compound  system  method  remark  increase in infrared intensity per cell (equivalent single line of the same height) [km/mol]
(001) face of silicon (2×1 structure, rest of the surface covered with H)  gain peak (mostly the symmetric B-H stretch of BH2 bonded to Ge and Si) in the infrared difference spectrum (after less before, reacting groups only, field normal to the surface, 20 cm-1 line width) of the step BH3(g) → BH2* + H* (at the two atoms of one dimer (bare Si and bare Ge)), 2.4 nm² supercell  r2SCAN+rVV10  not checked against measurements; this method's intensities are noisy on Si and Ge, and weak ones by twofold or more; the product may have lower forms  18